At the HISS level, Ga5SbAs4 [I-4, No. 82] shows a transverse speed of sound in a polycrystal of 3.025 km/s and an elastic Debye temperature of 348.0 K.

At the SevenNet-l3i5 (machine-learned potential) level, Gd3YIr6Ga2 [R3m, No. 160] shows a transverse speed of sound in a polycrystal of 1.731 km/s and an elastic Debye temperature of 220.8 K.

According to GGA-PBEsol, ScAlTa2O8 [P2/m, No. 10] has a transverse speed of sound in a polycrystal of 3.914 km/s and an elastic Debye temperature of 582.9 K.

According to GGA-PBEsol, Ca7MgSi4 [P-43m, No. 215] has a transverse speed of sound in a polycrystal of 3.465 km/s and an elastic Debye temperature of 374.3 K.

According to Stillinger-Weber (force field), Cd4Se2STe [Pm, No. 6] has a transverse speed of sound in a polycrystal of 2.281 km/s and an elastic Debye temperature of 247.5 K.

At the Stillinger-Weber (force field) level, Zn2TeSe [Cm, No. 8] shows a transverse speed of sound in a polycrystal of 1.527 km/s and an elastic Debye temperature of 160.4 K.

According to MACE-MPA-0 (machine-learned potential), Nb6C2O3N [Cm, No. 8] (remark: doubtful: it relaxed to a cell whose proportions differ from the given one's by over 8%) has a transverse speed of sound in a polycrystal of 3.109 km/s and an elastic Debye temperature of 459.7 K.

According to GGA-PBEsol, Al2B3N5 [Imm2, No. 44] has a transverse speed of sound in a polycrystal of 7.537 km/s and an elastic Debye temperature of 1265 K.

According to HSE, TiHfB2 [Amm2, No. 38] has a transverse speed of sound in a polycrystal of 4.690 km/s and an elastic Debye temperature of 675.1 K.

At the SG4 level, CdAl2SeTe3 [P1, No. 1] shows a transverse speed of sound in a polycrystal of 1.840 km/s and an elastic Debye temperature of 196.4 K.

According to EAM (force field), Co3Pt6CuNi2 [C2/m, No. 12] has a transverse speed of sound in a polycrystal of 1.922 km/s and an elastic Debye temperature of 275.7 K.

According to GGA-PBEsol, Ca4BiTeSBr [I-4m2, No. 119] has a transverse speed of sound in a polycrystal of 2.367 km/s and an elastic Debye temperature of 255.2 K.

At the revPBE0 level, LiCuInAlTe2S2 [P1, No. 1] shows a transverse speed of sound in a polycrystal of 2.203 km/s and an elastic Debye temperature of 248.7 K.

According to GGA-PBEsol, K2Ag2TiS4 [C222, No. 21] has a transverse speed of sound in a polycrystal of 1.522 km/s and an elastic Debye temperature of 176.5 K.

According to GGA-PBEsol, ScMoN3 [Ama2, No. 40] has a transverse speed of sound in a polycrystal of 3.598 km/s and an elastic Debye temperature of 511.7 K.

According to LDA, Ag3AuIn8 [Pm-3m] has a transverse speed of sound in a polycrystal of 1.279 km/s and an elastic Debye temperature of 152.9 K.